Calculations on Tl2Ge2O7 (space group C2/m) with an estimate of the branch point (r²SCAN) yield a charge neutrality level (CNL) measured from the top of the valence band of 2.67 eV.

With an estimate of the branch point (r²SCAN+rVV10), we obtain for Hg3AlTe3Br3 (space group R3, No. 146) a charge neutrality level (CNL) measured from the top of the valence band of 1.01 eV.

With an estimate of the branch point (r²SCAN+rVV10), we obtain for BaCdAsF (space group P4/nmm, No. 129) a charge neutrality level (CNL) measured from the top of the valence band of -0.08 eV.

Calculations on Zn2SnGeN4 (space group Pmn21) with an estimate of the branch point (r²SCAN) yield a charge neutrality level (CNL) measured from the top of the valence band of 1.42 eV.

Calculations on ordered Mg0.5Zn0.5InNS (space group Pca2_1, No. 29) with an estimate of the branch point (r²SCAN) yield a charge neutrality level (CNL) measured from the top of the valence band of 1.53 eV.

Calculations on zinc indium tin oxide (ZnIn2SnO6) (space group Ibca, No. 73) with an estimate of the branch point (r²SCAN) yield a charge neutrality level (CNL) measured from the top of the valence band of 2.50 eV.